Calculated properties

compound	symmetry	case	method	remark	result
InAlP2 in the P-4m2 structure with 12.5% Sn occupancy of the In sublattice (1.4×10²¹ cm⁻³)	-	ordered alloy, periodic array of neutral dopants, at the undoped r2SCAN lattice, no spin-orbit coupling	HSE06 on r2SCAN geometries	this method missed its lab check; the sampled k-points may miss some valleys	optical mass of the pristine host at the same free-electron density with compensating jellium 0.430 mₑ; Drude plasma frequency of the pristine host with the same electron concentration and a uniform compensating background 2.09 eV
solution-phase oxidation of the Si-Si linkage of SiH3-SiH3 (a molecular cluster representing silicon) by HO2⁻ in water	-	2 further explicit waters, etchant at 1 mol/L, multistep oxidation	r2SCAN-D4/SMD//B3LYP-D4	this method missed its lab check; the change with temperature is unreliable	decadic logarithm of the Eyring–Polanyi rate per bond in s⁻¹ at 80 °C with etchant at 1 mol dm⁻³ 7.2
reaction Ti(CH3)2Cp2* → Ti(CH3)2(Cp)* + (Cp)* on Si-terminated C54-TiSi2(111) precovered with 8.8 Si per nm²	-	1.82 nm² cell	harmonic transition-state theory on r2SCAN+rVV10//rev-vdW-DF2	the same calculation in rev-vdW-DF2 missed its lab check on clean surfaces' barriers; the search may have missed a lower arrangement of the layer; may be too fast, as any rise to the separated fragments isn't counted	base-10 logarithm of the reactive sticking coefficient at 300 °C -9.4
reaction H2* → 2 H* on Al-terminated RuAl(100) precovered with 7.4 CH3 per nm²	-	1.07 nm² cell	optB88-vdW//rev-vdW-DF2	not checked against measurements; a stray imaginary mode, so a lower structure may lie near	energy change of the surface reaction, each species adsorbed on its own -0.58 eV
reaction of Si(NHSiH3)(NH2)2-NH2 (Si3N4 cluster model) with two HF in water to break the Si–N bond	-	3 further explicit waters, etchant at 1 mol/L, its parts already together, associative path	ωB97M-V/SMD//B3LYP-D4	this method missed its lab check	ΔG of the product complex vs. separated reactants (25 °C) -127.9 kJ/mol
the reaction AlClI* → AlCl* + I* on Al/Cu-terminated θ-CuAl2(101)	-	-	harmonic transition-state theory on r2SCAN+rVV10//rev-vdW-DF2	the same calculation in rev-vdW-DF2 missed its lab check on barriers	lg(k_fwd/s⁻¹) at 200 °C 10.6; lg(k_fwd/s⁻¹) at 300 °C 11.0; lg(k_fwd/s⁻¹) at 400 °C 11.2; log10 kb (s⁻¹ per site, unit coverages) at 300 °C 8.2
N diffusion along the coincidence interface of Mo(110) with N-terminated wurtzite AlN(000-1)	-	matched at 6:5 surface cells, rotated by 19.5°, AlN strained by 1.4% and -0.6%	r2SCAN meta-GGA	this method missed its lab check; an idealized interface	relative stability of substitutional N (energy above the lowest-energy N state there) 0.21 eV; relative stability of the N interstitial (energy above the lowest-energy N state there) 0.00 eV
the reaction Rh(Me-amd)(CO)2* → Rh(CH3NC(CH3)NCH2)(CO)2* + H* on Rh(111) precovered with 6.4 CH3 per nm²	-	1.57 nm² cell, Me-amd: N,N'-dimethylacetamidinate	r2SCAN+rVV10//rev-vdW-DF2	the same calculation in rev-vdW-DF2 missed its lab check on clean surfaces' barriers; any barrier to entering the layer is left out; the slab's lower magnetic state isn't used	transition-state energy relative to the gas-phase reactant -2.01 eV
otherwise clean Si0.5Ge0.5(001)(2×1) of an unrelaxed epilayer lattice-locked to silicon, −2.0% biaxial strain	-	reaction NH* → N* + H* (decomposition of an adsorbed fragment; the group's H moves to a surface Ge atom that is bonded to its site) bridging neighbouring atoms of two dimers in one row (Si and Si), 2.36 nm² cell	rev-vdW-DF2//r2SCAN+rVV10	r2SCAN+rVV10 missed its lab check on barriers; one random arrangement of the alloy; the surface rearranged as it relaxed	activation energy barrier (Ea) 1.95 eV; Ea,rev 1.18 eV
bare Co(0001)	-	ordered monolayer of the sulfonic acid C10H5F17O3S (R-SO3H → RSO3* + ½ H2, R = 1H,1H,2H,2H-perfluorodecyl), 2.72 molecules per nm², 1 per cell	rev-vdW-DF2	this kind of calculation missed its lab check	coating thickness t (highest atom of the surface before coating to highest atom of the monolayer, H ignored) 13.1 Å
monoclinic (P21/c) Hf0.5Zr0.5O2 with Sc on 3.12% of the cation sites and F on 1.56% of the anion sites	-	stress-free, one quasi-random Zr16Hf15ScO63F cell	r2SCAN+rVV10	-	average Bader charge of Sc 2.14 e; average Bader charge of Hf 2.72 e; average Bader charge of Zr 2.68 e; average Bader charge of O -1.35 e; average Bader charge of F -0.81 e
gaseous SeH(hmds)	-	name: (bis(trimethylsilyl)amido)hydridoselenium	ωB97M-V without VV10//ωB97X-D3(BJ)	not checked against measurements	mean static electronic polarisability 23.3 Å3
Ni(CH2CHCH2)(CH2CHCH)* → Ni(CH2CHCH2)* + CH2CHCH* on Al-terminated NiAl(100)	-	-	rev-vdW-DF2	-	dTS(Ni-C), breaking bond 2.94 Å; rigid-slab imaginary frequency at the first-order saddle point, given as a positive number 44 cm⁻¹; net adsorbate charge at the transition state from Bader analysis -4.34 e; zero-point energy contribution to the forward activation barrier -0.05 eV
aluminum nitride (AlN)	-	Li–Sc complex (Li_Al–Sc_Al), charge 0, spin 1, about Cs symmetry, nucleus: Al with 4 N at 1.87 to 1.89 Å, 1.89 Å from the atom with the most spin, mean of 2 alike	PBEsol on HSE06 geometries	the isotropic part lacks core polarization	isotropic component of the aluminum-27 hyperfine interaction -9.84 MHz; ²⁷Al anisotropic hyperfine constant b (A∥ = a + 2b) 0.52 MHz
reaction Ni(iPr-dad)2(g) + 12 HCOOH(g) → Ni(s) + 4 HCN(g) + 24 CO(g) + 26 H2(g)	-	iPr-dad: 1,4-diisopropyl-1,4-diazabutadiene	ωB97M(2) with measured sublimation enthalpies	the same calculation in ωB97M-V missed its lab check	enthalpy of reaction at 298 K 25.72 eV
ScAl	Pm-3m	vacancy-mediated migration of Hf, on Sc's site, paired with a vacancy of Sc	RPBE on r2SCAN geometries	not checked against measurements	Eb(solute–vacancy), with Eb > 0 for attraction 0.06 eV